A Zn atom (bonded to 4 O at 1.86 to 2.12 Å) in a-InGaZnO4 (cooling rate 3 K/ps) (defect-free, quenched sample 1) was studied in LAK on r2SCAN geometries (remark: such values missed their lab check; a learned potential made the glass), where its quadrupole coupling C_Q of ⁶⁷Zn equals 33.5 MHz.